DFT results

crystal  space group  case  method  remark  result  measured
ordered Sn0.125Si0.875C  P3m1, no. 156  +1.6% biaxial strain in the (0001) plane, other dimensions held  DFT-r2SCAN  -  E(ε) − E(0) 9.547 meV per atom; mean in-plane stress σ∥ (positive = tensile) 8.512 GPa  -
orthorhombic dicalcium silicide  -  +5.4% shear strain between [100] and [010]  PET-OMAD-S (machine-learned potential)  -  minimum optical phonon frequency ω_min at the Γ point (imaginary modes negative) 93.57 cm⁻¹  -
TiCl3 (titanium trichloride)  -  2D slab  DFT-r2SCAN  -  IP 5.76 eV  -
Cu2BrI  Pmc21  -  SevenNet-l3i5 (machine-learned potential)  -  compression modulus 39 GPa  -
Al6GaAs5Sb2  R3m, no. 160  -  GFN1-xTB (tight binding)  -  mean atomic volume 23.1 Å³ per atom  -
NaH (sodium hydride)  Fm-3m, no. 225  +1% biaxial strain in the (001) plane, other dimensions held  DFT-PBEsol  -  minimum optical phonon frequency ω_min at the Γ point (imaginary modes negative) 486.8 cm⁻¹; mean electronic dielectric constant ε∞ 3.257; long-wavelength index of refraction (isotropic average) 1.805; birefringence Δn (ne − no) -0.005  unstrained NaH (B1, Fm-3m): refractive index = 1.47 (at 589 nm)
CuPt-ordered GaP0.5As0.5  -  +2.25% biaxial strain in the (0001) plane  RPBE  -  me* 0.03 m0  -
AgW  Pm-3m, no. 221  at 4 GPa  DFT (LDA)  -  density of states within about 0.2 eV of the Fermi energy 1.186 states/eV per atom; average Fermi velocity 4.065 10⁵ m/s  -
HfSiC2  R3m, no. 160  -  HSE06@PBE  -  computed lowest direct bandgap 2.121 eV  -
zinc-blende hafnium carbide  -  -  DFT-r2SCAN  -  mean atomic volume 15.9 Å³ per atom  -
SiCl3  C2/m  -  r2SCAN+D3(BJ)  -  computed bandgap energy 5.42 eV  -
cubic rubidium hexafluorosilicate  -  -0.5% uniaxial strain along [001]  DFT-r2SCAN  -  minimum optical phonon frequency ω_min at the Γ point (imaginary modes negative) 83.73 cm⁻¹; mean electronic dielectric constant ε∞ 1.887; long-wavelength index of refraction (isotropic average) 1.374; birefringence Δn (ne − no) 0.000  unstrained Rb2SiF6 (Fm-3m): refractive index = 1.3534 (at 589 nm)
Y6ScInN8  C2/m  -  DFT-r2SCAN  -  shortest Y nearest-neighbour distance 2.368 Å; longest Y bond length in the first coordination shell 2.445 Å  -
SnSiO4  F-43m  -  DFT-HSE06  -  computed bandgap energy 4.87 eV  -
MnFe2Ni9  P-3m1  -  PET-OMat-S (machine-learned potential)  -  compression modulus 179 GPa  -
Ge5C3  P3m1, no. 156  at 8 GPa  DFT-r2SCAN  -  lattice parameter a 3.416 Å; cell parameter along the c axis 11.51 Å; theoretical density 5.700 g/cm^3; mean distance to the closest neighbouring atom 1.972 Å; shortest Ge nearest-neighbour distance 1.902 Å; longest Ge bond length in the first coordination shell 2.418 Å  -
ordered Mg2Zr0.5Hf0.5O4  C2/m, no. 12  -  SevenNet-l3i5 (machine-learned potential)  -  compression modulus 127 GPa  -
CeO2 (ceria)  P4_2/mnm, no. 136  -  DFT-PBEsol  -  ΔHf -3.27 eV atom⁻¹  CeO2 (Fm-3m): formation enthalpy = -1089.9 kJ/mol (298 K)
ordered MoS1.5Se0.5  P3m1, no. 156  -  vdW-DF-cx  -  mean atomic volume 18.3 Å³ per atom  -
Sn3SSeTe  P3m1, no. 156  -  DFT (LDA)  without LO-TO splitting  highest Γ-point phonon frequency 201 cm⁻¹  -
AlCo2Ti  P4/mmm, no. 123  -2.4% uniaxial strain along [001]  DFT-PBEsol  -  lattice parameter a 2.951 Å; cell parameter along the c axis 5.474 Å; theoretical density 6.712 g/cm^3; mean distance to the closest neighbouring atom 2.495 Å; shortest Ti nearest-neighbour distance 2.495 Å; longest Ti bond length in the first coordination shell 2.951 Å  -
BeO (beryllium oxide)  F-43m, no. 216  -  DFT-PBEsol  -  theoretical density 3.019 g/cm^3; mean distance to the closest neighbouring atom 1.647 Å; lattice parameter a 3.803 Å; average distance from the O site to its 4 nearest neighbors 1.647 Å  BeO (alpha, hexagonal, P63mc): density = 3 g/cm³
Ni3GeSi  Cmcm, no. 63  -  PET-OMat-S (machine-learned potential)  -  ΔHf -0.36 eV atom⁻¹  -
NiCo2Fe3  P4/mmm, no. 123  -1.5% biaxial strain in the (001) plane  PET-OMat-S (machine-learned potential)  -  mean atomic volume 11.4 Å³ per atom  -
SnAgLi2  F-43m, no. 216  -  DFT-PBE  -  minimum optical phonon frequency ω_min at the Γ point (imaginary modes negative) 118.4 cm⁻¹  -
AlSb (aluminum antimonide)  -  -  DFT-PBE  -  compression modulus 50 GPa  bulk modulus = 57.3 GPa (4-coordinated)
Ge2InGaTe5  P3m1, no. 156  at 2 GPa  rVV10  -  mean atomic volume 28.3 Å³ per atom  -
SrBaOTe  P4/mmm, no. 123  -  MS2  doubtful  hole conductivity effective mass (directional harmonic mean) 1.088 m0  -
Ge2SbS2I3  Cmcm, no. 63  at 2 GPa  DFT (LDA)  -  me* 0.20 m0  -
Sn2NaAs2  R-3m, no. 166  -  DFT (LDA)  -  density of states within about 0.2 eV of the Fermi energy 0.341 states/eV per atom  -
ZrTi2O6  Immm, no. 71  -  SevenNet-0 (machine-learned potential)  -  ΔHf -2.99 eV atom⁻¹  -
rock-salt indium antimonide  -  +1.5% biaxial strain in the (001) plane  DFT-PBEsol  doubtful  E(ε) − E(0) 4.515 meV per atom  -